Calculated properties

A 2D sheet of NbSSe (space group R3m, #160) (1 layer thick) was studied in LDA (remark: doubtful), where its work function Φ equals 5.96 eV. Within rev-vdW-DF2, the (11$\bar{2}$0) surface of AlTi$_{3}$N$_{4}$ (space group P3m1, #156) (6.4-Å-thick slab) is found to have a work function Φ of 3.64 eV. The (001) surface of FeCo (space group P2/c, #13) (8.0-Å-thick slab) was studied in PBEsol, where its work function Φ equals 4.49 eV. The (001) surface of B20 NiSi (6.8-Å-thick slab) was studied in PBE, where its work function Φ equals 4.61 eV. Measurements on NiSi (Pnma) find a work function of 4.84 eV (approximate value). Within PBE, the (001) surface of C49 HfSi2 (space group Cmcm) (7.3 Å film) is found to have a work function Φ of 4.42 eV. Experiment gives HfSi2 (Cmcm) a work function of 4.51 eV (298 K). Within PBE, the (101) surface of CuO (space group P42/mmc) (7.7 Å film) is found to have a work function Φ of 5.44 eV. As measured, CuO (tenorite, C2/c) has a work function of 5.3 eV. The (100) surface of Cd$_{2}$SnTe$_{3}$ (space group I4/mmm, #139) (6.6-Å-thick slab) was studied in PBE, where its work function Φ equals 4.57 eV. The (110) surface of CoRhFe$_{2}$ (space group P4/mmm, #123) (4.1-Å-thick slab) was studied in PBEsol, where its work function Φ equals 4.87 eV.